Computed values

r2SCAN+rVV10 gives the reaction NH2* + aniline → NHPh* + NH3 (surface group's replacement) on amorphous Si2N2O with 1.7 NH2, 3.4 OH and 3.4 NH per nm² (in-plane supercell area of 1.18 nm²) (remark: its edge-sharing tetrahedra may be unusually reactive; one patch of a glass that a learned potential made) a highest occupied level of the slab relative to the vacuum level after the reaction and removal of any gaseous product of -5.51 eV, an E_LUMO − E_vac of the slab after reaction, with any gaseous byproduct removed of -1.31 eV and an outward dipole of the supercell after the reaction and removal of any gaseous by-product, minus that of the pre-reaction surface of 0.04 e Å.
r2SCAN predicts that a F(i) center in B-ditantalum pentoxide (remark: the guest may have taken a host atom's site) has a Bader charge of the F atom in charge state +3 of -0.73 e, a Bader charge of the F atom in charge state +2 of -0.73 e and a Bader charge of the F atom in charge state +1 of -0.73 e.
r2SCAN gives an O atom (bonded to 2 In and 1 Ga; 2.94 Å from the defect) at an O vacancy holding one H (charge +1; as H on metal; the missing O was bonded to 3 In and 1 Zn; nearest metals Zn at 2.0 Å, In at 2.0 Å, In at 2.7 Å, In at 3.1 Å and Ga at 3.3 Å) in a-InGaZnO4 (cooling rate 3 K/ps) (remark: such values missed their lab check; a learned potential made the glass) an electric quadrupole coupling constant C_Q of the O-17 nucleus of 5.48 MHz and a η (EFG) of 0.10.
LAK on r2SCAN geometries gives an O atom (bonded to 4 Ga; to 3 Ga without the defect; 2.56 Å from the defect) at interstitial H (charge -1; as a hydroxyl; nearest metals Ga at 2.5 Å, Ga at 2.5 Å, Zn at 2.9 Å, Ga at 3.0 Å and Ga at 3.2 Å) in amorphous Ga-Zn-O with Ga:Zn = 2:1 (remark: such values missed their lab check; a learned potential made the glass; metals trap two of the electrons, and in HSE06 such forms are almost never as stable as charge +1; includes a lasting rearrangement of the glass) an electric quadrupole coupling constant C_Q of the O-17 nucleus of -2.34 MHz.
transition-state theory on optB88-vdW//r2SCAN+rVV10 gives the reaction MoOCl4 → MoOCl3* + Cl* at a full inhibitor layer of bis(dimethylamino)dimethylsilane (bound by SiMe2(NMe2)2 → SiC6H17N2* + ½ H2; 2.0 per nm²) on Mo (110), bare (1.54 nm² supercell, gas pressure 10 Pa) (remark: not checked against measurements; an upper limit; the inhibitors move aside, over an unknown barrier; with estimated vibrations) a log10 of the probability of reaction per gas-surface collision at 400 °C of 0.0.
ωB97X-D3(BJ) gives gaseous GaMe2(OEt)⁺ (doublet, cation of: ethoxodimethylgallium) a r(Ga-C) (center to ligand) of 1.925 Å, a gallium–oxygen distance of 2.025 Å, a bond angle ∠(C–Ga–C) of 154 degrees and a C–Ga–O angle of 103 degrees.
ωB97M(2)//PBE0-D3(BJ) predicts that the gas-phase reaction TaCl4(OMe) → TaCl4 + OMe (remark: not checked against measurements) has a BDE at 298 K of 396.1 kJ mol⁻¹.
ωB97M-V//ωB97X-D3(BJ) gives gaseous CrO2 (name: chromium dioxide) (remark: spin-contaminated) an E(cation, optimized) − E(cation, neutral geometry) of -0.44 eV.